{"compound": "HgPdCs2ICl5", "space_group": "I4mm", "method": "GGA-PBE", "remark": "doubtful: the cell and its end members may not have kept one structure", "alloy formation enthalpy from the I4/mmm parent compounds Cs2PdHgCl6 and Cs2PdHgI6 [meV per atom]": 1.719}
{"compound": "HgPdCs2I3Cl3", "space_group": "Fmm2", "method": "GGA-PBE", "remark": "doubtful: the cell and its end members may not have kept one structure", "alloy formation enthalpy from the I4/mmm parent compounds Cs2PdHgCl6 and Cs2PdHgI6 [meV per atom]": 14.47}